{"compound": "NaH2P3O6F6", "space_group": "C2/c", "method": "r2SCAN+rVV10", "volume [A^3/atom]": 14.6}